- m-hafnium oxide, nickel interstitial, lowest-energy structure taken separately for each charge: hybrid DFT (HSE06) (remark: the supercell may bias an open shell's anisotropy; not checked against measurements) CTL (+1/0) referenced to the valence band edge, cell volume changed hydrostatically by -1.5% 4.559 eV, CTL (+1/0) referenced to the valence band edge, cell volume changed hydrostatically by +1.5% 4.609 eV, defect level E(+1/0) − Ev, (001) biaxial strain of -2% 4.585 eV, defect level E(+1/0) − Ev, (001) biaxial strain of +2% 4.603 eV, ε(+1/0) − E_VBM under [100] uniaxial stress at -1% strain 4.536 eV, ε(+1/0) − E_VBM under [100] uniaxial stress at +1% strain 4.622 eV